Simulation summary

monoclinic ordered Sc₂S₀.₅Se₂.₅ (C2/m, no. 12) | AM05 | calculated VBM–CBM gap 0.00 eV
trigonal NbMo₃Se₇Te (P3m1, no. 156), -1% biaxial strain in the (0001) plane | r2SCAN-L | calculated VBM–CBM gap 0.00 eV
tetragonal NiNb₂O₆ (nickel niobate) (P4₂/mnm, no. 136) | N12 | largest local magnetic moment (spin contribution) 1.493 Bohr magnetons
NiPd5C2 (C2) | BLYP (remark: doubtful: it includes the strain energy of another functional's geometry) | E_form 0.21 eV atom⁻¹
Mg2Fe3Ga (R-3m) | PET-OMat-S (machine-learned potential) | cell volume per atom 14.7 Å³ per atom
tetragonal ordered Al₂Sn₀.₅Si₀.₅S (I4̄, no. 82) | DFT-HSE06 | calculated VBM–CBM gap 1.35 eV
orthorhombic V₃Mn₃Ge₂ (Pmm2, no. 25) | MACE-MPA-0 (machine-learned potential) (remark: without LO-TO splitting) | highest-frequency Γ mode without LO–TO splitting 253 1/cm
HfO2, sheet | optB88-vdW | hole effective mass (harmonic mean over directions) 1.607 mₑ | average in-plane Young's modulus Y_2D 163.9 N/m